Formula & Symmetry & Functional & Remark & Result \\
\hline
(2$\bar{1}$$\bar{1}$7) LiGaGe$_2$Si$_5$As$_2$ surface & P31m & r2SCAN+rVV10 & perhaps lowered by a distortion & surface energy 1.23 J/m^2 \\
BaAg$_3$AlSi & P$\bar{6}$m2 & anisotropic Eliashberg theory in PBEsol & - & superconducting transition temperature from anisotropic Eliashberg theory 4.1 K \\